{"formula": "In-Ga-Zn oxide (amorphous, 2:1:1 metal atomic ratio)", "case": "O atom (neighbours Zn at 2.00 Å (which has 3 O), In at 2.06 Å (5 O), In at 2.11 Å (5 O); 2.92 Å from the defect) at an O vacancy (charge 0; the missing O was bonded to 3 In and 1 Zn; nearest metals Zn at 1.8 Å, In at 1.9 Å, In at 2.1 Å, In at 2.2 Å and In at 3.6 Å)", "xc": "r²SCAN with half a core hole", "remark": "such values missed their lab check; a learned potential made the glass; includes a lasting rearrangement of the glass", "shift of the onset of the O K-edge absorption (relative to the same atom without the defect) [eV]": -1.35, "shift of the centroid of the O K-edge absorption (relative to the same atom without the defect) [eV]": -0.18}
{"formula": "amorphous In-Zn oxide (In:Zn = 1:3)", "case": "O atom (of a hydroxyl; neighbours Zn at 1.99 Å (which has 4 O), Zn at 2.01 Å (4 O), Zn at 2.02 Å (4 O); H at 0.995 Å; 1.0 Å from the defect) at interstitial H (charge +1; as a hydroxyl; nearest metals Zn at 2.5 Å, Zn at 2.5 Å, Zn at 2.5 Å, Zn at 2.6 Å and Zn at 2.7 Å)", "xc": "LAK with a full core hole on r²SCAN geometries", "remark": "such values missed their lab check; a learned potential made the glass", "shift of the onset of the O K-edge absorption (relative to the same atom without the defect) [eV]": 2.06, "shift of the centroid of the O K-edge absorption (relative to the same atom without the defect) [eV]": 1.27}
{"formula": "amorphous InGaZnO4", "case": "O atom (neighbours Ga at 1.95 Å (which has 5 O), Zn at 2.06 Å (4 O), In at 2.12 Å (5 O), In at 2.29 Å (5 O); 1.58 Å from the defect) at an O vacancy (charge +2; the missing O was bonded to 1 In, 1 Ga and 2 Zn; nearest metals Ga at 2.0 Å, Zn at 2.1 Å, Zn at 2.2 Å, In at 2.4 Å and Ga at 3.5 Å)", "xc": "r²SCAN with half a core hole", "remark": "such values missed their lab check; a learned potential made the glass", "shift of the onset of the O K-edge absorption (relative to the same atom without the defect) [eV]": 0.68, "shift of the centroid of the O K-edge absorption (relative to the same atom without the defect) [eV]": 0.25}
{"formula": "a-Ga2O3", "case": "O atom (of a hydroxyl; neighbours Ga at 1.88 Å (which has 4 O), Ga at 1.99 Å (5 O); H at 0.983 Å; 0.98 Å from the defect) at interstitial H (charge +1; as a hydroxyl; nearest metals Ga at 2.4 Å, Ga at 2.5 Å, Ga at 2.7 Å, Ga at 3.1 Å and Ga at 3.3 Å)", "xc": "r²SCAN with half a core hole", "remark": "such values missed their lab check; a learned potential made the glass; includes a lasting rearrangement of the glass", "shift of the onset of the O K-edge absorption (relative to the same atom without the defect) [eV]": 1.61, "shift of the centroid of the O K-edge absorption (relative to the same atom without the defect) [eV]": 1.14}
{"formula": "In-Ga-Zn oxide (amorphous, 10:1:1 metal atomic ratio)", "case": "O atom (neighbours Ga at 1.87 Å (which has 4 O), In at 2.09 Å (5 O), In at 2.10 Å (4 O); 2.35 Å from the defect) at an O vacancy (charge 0; the missing O was bonded to 3 In; nearest metals In at 1.7 Å, In at 2.1 Å, In at 2.1 Å, In at 3.1 Å and In at 3.6 Å)", "xc": "r²SCAN with a full core hole", "remark": "such values missed their lab check; a learned potential made the glass", "shift of the onset of the O K-edge absorption (relative to the same atom without the defect) [eV]": -0.44, "shift of the centroid of the O K-edge absorption (relative to the same atom without the defect) [eV]": 0.00}
{"formula": "In-Ga-Zn oxide (amorphous, 2:2:1 metal atomic ratio)", "case": "O atom (of a hydroxyl; neighbours Ga at 1.86 Å (which has 4 O), In at 2.31 Å (6 O), Zn at 2.39 Å (5 O); H at 0.973 Å; 0.97 Å from the defect) at interstitial H (charge +1; as a hydroxyl; nearest metals Ga at 2.4 Å, In at 2.5 Å, Zn at 2.8 Å, Ga at 2.9 Å and In at 3.4 Å)", "xc": "r²SCAN with a full core hole", "remark": "such values missed their lab check; a learned potential made the glass", "shift of the onset of the O K-edge absorption (relative to the same atom without the defect) [eV]": 2.09, "shift of the centroid of the O K-edge absorption (relative to the same atom without the defect) [eV]": 0.81}
{"formula": "In-Ga-Zn oxide (amorphous, 5:1:3 metal atomic ratio)", "case": "O atom (of a hydroxyl; neighbours In at 2.18 Å (which has 6 O), Zn at 2.20 Å (6 O), In at 2.25 Å (6 O); H at 0.978 Å; 0.98 Å from the defect) at interstitial H (charge +1; as a hydroxyl; nearest metals In at 2.6 Å, Zn at 2.6 Å, In at 2.6 Å, In at 2.6 Å and In at 2.7 Å)", "xc": "r²SCAN with half a core hole", "remark": "such values missed their lab check; a learned potential made the glass", "shift of the onset of the O K-edge absorption (relative to the same atom without the defect) [eV]": 2.35, "shift of the centroid of the O K-edge absorption (relative to the same atom without the defect) [eV]": 1.46}
{"formula": "amorphous In-Ga-Zn oxide (In:Ga:Zn = 1:3:2)", "case": "O atom (neighbours Ga at 1.90 Å (which has 3 O), Ga at 1.91 Å (4 O), Zn at 2.17 Å (5 O), In at 2.19 Å (5 O); 2.96 Å from the defect) at an O vacancy (charge 0; the missing O was bonded to 1 In and 2 Ga; nearest metals Ga at 1.5 Å, Ga at 1.6 Å, In at 2.7 Å, Zn at 3.3 Å and In at 3.5 Å)", "xc": "LAK with a full core hole on r²SCAN geometries", "remark": "such values missed their lab check; a learned potential made the glass", "shift of the onset of the O K-edge absorption (relative to the same atom without the defect) [eV]": -0.38, "shift of the centroid of the O K-edge absorption (relative to the same atom without the defect) [eV]": 0.04}
{"formula": "In-Ga-Zn oxide (amorphous, 1:3:6 metal atomic ratio)", "case": "O atom (neighbours Ga at 1.85 Å (which has 4 O), Ga at 1.85 Å (4 O), Zn at 2.02 Å (3 O); 3.46 Å from the defect) at an O vacancy (charge 0; the missing O was bonded to 1 Ga and 2 Zn; nearest metals Ga at 1.5 Å, Zn at 1.6 Å, Zn at 2.6 Å, Ga at 2.9 Å and Zn at 3.7 Å)", "xc": "r²SCAN with a full core hole", "remark": "such values missed their lab check; a learned potential made the glass; includes a lasting rearrangement of the glass", "shift of the onset of the O K-edge absorption (relative to the same atom without the defect) [eV]": -0.71, "shift of the centroid of the O K-edge absorption (relative to the same atom without the defect) [eV]": 0.18}
{"formula": "In-Ga-Zn oxide (amorphous, 5:1:6 metal atomic ratio)", "case": "O atom (of a hydroxyl; neighbours Zn at 2.10 Å (which has 4 O), In at 2.28 Å (5 O), In at 2.36 Å (6 O); H at 0.998 Å; 1.0 Å from the defect) at interstitial H (charge +1; as a hydroxyl; nearest metals Zn at 2.5 Å, In at 2.6 Å, In at 2.7 Å, In at 3.1 Å and Ga at 3.2 Å)", "xc": "r²SCAN with half a core hole", "remark": "such values missed their lab check; a learned potential made the glass", "shift of the onset of the O K-edge absorption (relative to the same atom without the defect) [eV]": 1.82, "shift of the centroid of the O K-edge absorption (relative to the same atom without the defect) [eV]": 1.16}
{"formula": "In-Ga-Zn oxide (amorphous, 4:1:1 metal atomic ratio)", "case": "O atom (neighbours Ga at 1.96 Å (which has 4 O), Zn at 2.01 Å (4 O), In at 2.05 Å (4 O); 1.81 Å from the defect) at an O vacancy (charge +2; the missing O was bonded to 3 In and 1 Ga; nearest metals Ga at 1.6 Å, In at 2.1 Å, In at 2.5 Å, In at 2.8 Å and In at 3.3 Å)", "xc": "LAK with a full core hole on r²SCAN geometries", "remark": "such values missed their lab check; a learned potential made the glass", "shift of the onset of the O K-edge absorption (relative to the same atom without the defect) [eV]": -0.49, "shift of the centroid of the O K-edge absorption (relative to the same atom without the defect) [eV]": -0.38}
{"formula": "amorphous InGaO_x (In/Ga = 3/1)", "case": "O atom (of a hydroxyl; neighbours In at 2.19 Å (which has 6 O), In at 2.29 Å (6 O), In at 2.33 Å (6 O); H at 0.992 Å; 0.99 Å from the defect) at interstitial H (charge +1; as a hydroxyl; nearest metals In at 2.7 Å, In at 2.8 Å, In at 2.8 Å, In at 3.0 Å and In at 3.0 Å)", "xc": "r²SCAN with a full core hole", "remark": "such values missed their lab check; a learned potential made the glass; includes a lasting rearrangement of the glass", "shift of the onset of the O K-edge absorption (relative to the same atom without the defect) [eV]": 1.18, "shift of the centroid of the O K-edge absorption (relative to the same atom without the defect) [eV]": 0.69}
{"formula": "amorphous InGaO_x (In/Ga = 1/1)", "case": "O atom (neighbours In at 2.09 Å (which has 6 O), In at 2.11 Å (6 O), In at 2.24 Å (5 O), In at 2.26 Å (6 O); 3.19 Å from the defect) at an O vacancy (charge +2; the missing O was bonded to 1 In and 2 Ga; nearest metals Ga at 1.9 Å, In at 2.5 Å, Ga at 2.7 Å, In at 3.4 Å and Ga at 3.5 Å)", "xc": "r²SCAN with a full core hole", "remark": "such values missed their lab check; a learned potential made the glass; includes a lasting rearrangement of the glass", "shift of the onset of the O K-edge absorption (relative to the same atom without the defect) [eV]": 0.17, "shift of the centroid of the O K-edge absorption (relative to the same atom without the defect) [eV]": 0.28}
{"formula": "amorphous In-Ga-Zn oxide (In:Ga:Zn = 3:1:1)", "case": "O atom (of those within 4 Å) whose 1s level changes most at an O vacancy (charge 0)", "xc": "r²SCAN with half a core hole", "remark": "such values missed their lab check; a learned potential made the glass; some sites may ionize in a larger cell; some sites include a lasting rearrangement of the glass", "shift of the onset of the O K-edge absorption (relative to the same atom without the defect, mean over 16 sites) [eV]": -0.37, "shift of the onset of the O K-edge absorption (relative to the same atom without the defect, lowest of 16 sites) [eV]": -0.96, "shift of the onset of the O K-edge absorption (relative to the same atom without the defect, highest of 16 sites) [eV]": 0.01, "scatter (1σ) of the shift of the onset of the O K-edge absorption (over 16 sites) [eV]": 0.30, "shift of the onset of the O K-edge absorption (relative to the same atom without the defect, mean over the 3 sites where it's bonded to 3 In) [eV]": -0.52, "shift of the onset of the O K-edge absorption (relative to the same atom without the defect, mean over the 3 sites where it's bonded to 3 In and 1 Ga) [eV]": -0.61}
{"formula": "a-In2O3", "case": "O atom (of a hydroxyl; neighbours In at 2.17 Å (which has 6 O), In at 2.35 Å (6 O); H at 0.995 Å; 0.99 Å from the defect) at interstitial H (charge +1; as a hydroxyl; nearest metals In at 2.4 Å, In at 2.4 Å, In at 2.8 Å, In at 2.9 Å and In at 3.3 Å)", "xc": "r²SCAN with a full core hole", "remark": "such values missed their lab check; a learned potential made the glass", "shift of the onset of the O K-edge absorption (relative to the same atom without the defect) [eV]": 1.62, "shift of the centroid of the O K-edge absorption (relative to the same atom without the defect) [eV]": 1.51}
{"formula": "amorphous InZnO_x (In/Zn = 1/1)", "case": "O atom (neighbours Zn at 2.01 Å (which has 4 O), In at 2.07 Å (4 O), In at 2.20 Å (6 O); 2.69 Å from the defect) at an O vacancy (charge +2; the missing O was bonded to 2 In and 2 Zn; nearest metals Zn at 2.1 Å, In at 2.3 Å, In at 2.5 Å, Zn at 3.0 Å and Zn at 3.1 Å)", "xc": "LAK with a full core hole on r²SCAN geometries", "remark": "such values missed their lab check; a learned potential made the glass", "shift of the onset of the O K-edge absorption (relative to the same atom without the defect) [eV]": -0.30, "shift of the centroid of the O K-edge absorption (relative to the same atom without the defect) [eV]": -0.54}
{"formula": "In-Ga-Zn oxide (amorphous, 1:1:2 metal atomic ratio)", "case": "O atom (neighbours Zn at 1.98 Å (which has 3 O), In at 2.08 Å (6 O), In at 2.16 Å (6 O); 3.37 Å from the defect) at an O vacancy (charge 0; the missing O was bonded to 1 In and 2 Zn; nearest metals In at 1.8 Å, Zn at 1.8 Å, Zn at 2.2 Å, Zn at 2.8 Å and In at 3.4 Å)", "xc": "r²SCAN with a full core hole", "remark": "such values missed their lab check; a learned potential made the glass", "shift of the onset of the O K-edge absorption (relative to the same atom without the defect) [eV]": -0.69, "shift of the centroid of the O K-edge absorption (relative to the same atom without the defect) [eV]": 0.09}
{"formula": "In-Ga-Zn oxide (amorphous, 1:2:1 metal atomic ratio)", "case": "O atom (neighbours Ga at 1.85 Å (which has 4 O), Ga at 1.85 Å (4 O), Ga at 2.04 Å (6 O); 2.68 Å from the defect) at an O vacancy (charge +2; the missing O was bonded to 2 In and 1 Ga; nearest metals In at 2.4 Å, Ga at 2.6 Å, Ga at 2.8 Å, In at 3.0 Å and Ga at 3.2 Å)", "xc": "LAK with a full core hole on r²SCAN geometries", "remark": "such values missed their lab check; a learned potential made the glass", "shift of the onset of the O K-edge absorption (relative to the same atom without the defect) [eV]": 0.21, "shift of the centroid of the O K-edge absorption (relative to the same atom without the defect) [eV]": -0.15}
{"formula": "In-Ga-Zn oxide (amorphous, 3:1:2 metal atomic ratio)", "case": "O atom (of a hydroxyl; neighbours In at 2.11 Å (which has 5 O), In at 2.14 Å (6 O); H at 0.988 Å; 0.99 Å from the defect) at interstitial H (charge +1; as a hydroxyl; nearest metals In at 2.4 Å, In at 2.6 Å, In at 2.8 Å, In at 2.9 Å and In at 3.4 Å)", "xc": "LAK with a full core hole on r²SCAN geometries", "remark": "such values missed their lab check; a learned potential made the glass", "shift of the onset of the O K-edge absorption (relative to the same atom without the defect) [eV]": 1.81, "shift of the centroid of the O K-edge absorption (relative to the same atom without the defect) [eV]": 1.18}